Compound  Space group  Functional  Result
V₃GaZn₂O₁₁  P-1, triclinic  r2SCAN meta-GGA  nearest-neighbour bond length d(V–O) 1.63 Å; nearest-neighbour bond length d(Ga–O) 1.87 Å; nearest-neighbour bond length d(Zn–O) 1.96 Å
Y3Ga4Al4  Immm  r2SCAN meta-GGA  nearest-neighbour bond length d(Ga–Al) 2.50 Å; nearest-neighbour bond length d(Y–Ga) 3.07 Å
Co₂Mg₄Sc₅  Pbam, orthorhombic  r2SCAN meta-GGA  nearest-neighbour bond length d(Sc–Co) 2.54 Å; nearest-neighbour bond length d(Mg–Co) 2.71 Å; nearest-neighbour bond length d(Sc–Mg) 3.08 Å
Hf2Fe2Si2C  C2/m  r2SCAN meta-GGA  nearest-neighbour bond length d(Fe–C) 1.75 Å; nearest-neighbour bond length d(Fe–Si) 2.21 Å; nearest-neighbour bond length d(Hf–C) 2.42 Å
In₂Ag₃Y₄  C2/m, monoclinic  r2SCAN meta-GGA  first-neighbor distance r(Ag–Ag) 2.68 Å; nearest-neighbour bond length d(Y–Ag) 2.93 Å; nearest-neighbour bond length d(Ag–In) 3.01 Å
Cu4Au5  I4/mmm  r2SCAN meta-GGA  first-neighbor distance r(Cu–Cu) 2.68 Å; nearest-neighbour bond length d(Cu–Au) 2.69 Å; first-neighbor distance r(Au–Au) 2.73 Å
Nb4Ir5Ga  Pmmm  r2SCAN meta-GGA  nearest-neighbour bond length d(Ir–Ga) 2.74 Å; first-neighbor distance r(Ir–Ir) 2.74 Å; nearest-neighbour bond length d(Nb–Ir) 2.76 Å
CsCm2Br6  P-31m  r2SCAN+rVV10  minimum Cm–Br interatomic distance 2.92 Å; nearest-neighbour bond length d(Cs–Br) 3.55 Å
Bi₂Zn₂Ba₃Sb₂  C2/m, monoclinic  r2SCAN+rVV10  nearest-neighbour bond length d(Zn–Sb) 2.78 Å; nearest-neighbour bond length d(Zn–Bi) 2.86 Å; nearest-neighbour bond length d(Ba–Bi) 3.42 Å
K₂NaCoN₆O₁₂  Fm-3, cubic  r2SCAN+U  nearest-neighbour bond length d(N–O) 1.23 Å; nearest-neighbour bond length d(Co–N) 1.95 Å; nearest-neighbour bond length d(Na–O) 2.74 Å; nearest-neighbour bond length d(K–O) 2.95 Å
Sc6Sb2As3Te  C2/m  r2SCAN meta-GGA  nearest-neighbour bond length d(Sc–As) 2.72 Å; nearest-neighbour bond length d(Sc–Sb) 2.92 Å; nearest-neighbour bond length d(Sc–Te) 2.96 Å
Pt₄Sc₃Ge₄  Immm, orthorhombic  r2SCAN meta-GGA  nearest-neighbour bond length d(Pt–Ge) 2.44 Å; nearest-neighbour bond length d(Sc–Ge) 2.90 Å